DFT results

Formula & System & Functional & Remark & Result \\
\hline
Pca2_1 Hf$_{0.5}$Zr$_{0.5}$O$_2$ (011) slab in vacuum (8 cation layers) & polar axis c, Hf and Zr in alternate planes, with 4 H2O taken up on each face and 1 × (H⁺ taken off on the positive face and H⁺ added on the negative face) per 37 Å² cell & r2SCAN+rVV10 & not checked against measurements & γ$_{surf}$ (mean of both faces, relative to the crystal and free H2O at 0 K) -0.4 J/m^2; relative energy (references: bulk monoclinic P21/c and free H$_2$O, 0 K) -92.4 meV per cation; polymorph energy of the bulk from which the slab was cut, measured from the monoclinic (P21/c) bulk 38.7 meV per cation \\
t-ZrO$_2$ (110) slab in vacuum (P42/nmc, 6 cation layers) & indexed on a 3.6 × 3.6 × 5.2 Å cell, at -1.5% biaxial strain, bare & HSE06 on r2SCAN+rVV10 geometries & not checked against measurements; it may have no barrier to the lower form; only metastable & γ$_{surf}$ (mean of both faces, relative to the equally strained crystal) 1.7 J/m^2; total energy referenced to the zero-strain bulk monoclinic phase (space group P21/c) 560.3 meV per cation; magnitude of the vacuum potential step across the slab 0.01 eV \\